| Formula | Space group | System | Theory | Remark | Result |
|---|---|---|---|---|---|
| LaTaN2O | Pmc21 | (110) surface, 9.9 Å film | rev-vdW-DF2 | doubtful: it includes the strain energy of another functional's geometry | surface energy γ 1.97 J/m2 |
| cubic AlWTi<sub>2</sub> | Fm-3m | (110) surface plane, 6.7 Å film | PBEsol | - | vacuum work function 4.58 eV |
| monoclinic GaPd<sub>6</sub>CaSr | Cm | - | r²SCAN | - | calculated band gap 0.00 eV |
| RbCdGeAs2 | P-1 | (010) surface, 15.6 Å film | PBEsol | - | VBM depth below vacuum 3.78 eV |